First-principles data

Ge1 Ir3 Mg2 (R$\bar{3}$m, rhombohedral) by DFT (r2SCAN) => g(E$_{F}$) 0.80 per eV per atom
Cl1 F4 Li1 Pu1 (C2/m, monoclinic) by DFT (r2SCAN) => shortest Li–F bond length 1.81 angstrom, shortest Pu–F bond length 2.11 angstrom, shortest Pu–Cl bond length 2.76 angstrom
C$_{10}$H$_{9}$NO$_{3}$ (P$\bar{1}$, triclinic) by r2SCAN+rVV10 => effective mass of electrons along the crystallographic b axis 1.2 m₀, effective mass m$_{n}$* for electrons 10° away from the c axis 15 m₀
Ir1 Pd3 Sc2 Si4 (P$\bar{4}$m2, tetragonal) by DFT (r2SCAN) => mean Bader atomic volume of scandium 11.6 Å³, mean Bader atomic volume of palladium 20.2 Å³, mean Bader atomic volume of iridium 22.0 Å³, mean Bader atomic volume of silicon 13.4 Å³
In2 Nb1 O8 Pa1 (Cmmm, orthorhombic) by DFT (r2SCAN) => calculated minimum vertical gap between the valence and conduction bands 3.19 eV, calculated band gap including spin-orbit coupling 3.05 eV
Cu2 S3 Se1 Sn1 Zn1 (P1, triclinic) by r2SCAN shifted to the HSE06 gap => calculated onset–gap separation (E$_{onset}$ − E$_{gap}$) 0.05 eV, threshold energy for direct absorption of 10 per micrometer 2.05 eV, coefficient of direct absorption for 589 nm light 11 per μm, ideal PCE at 0.5 μm absorber thickness (direct transitions only) 31.7 %
Al1 Cu1 Sc1 (Imma, orthorhombic) by DFT (r2SCAN) => mean Bader atomic volume of scandium 12.0 Å³, mean Bader atomic volume of copper 20.6 Å³, mean Bader atomic volume of aluminum 15.9 Å³
Sc2Pd5Al (Pbam) by DFT (r2SCAN) => L* 78, CIE a* 1, color parameter b* -1, chroma (C*$_{ab}$) 1